Simulation summary

A15 trivanadium silicide was studied in DFT-r2SCAN, where its average Bader volume of V equals 11.2 Å^3 and its average Bader volume of Si equals 17.6 Å^3.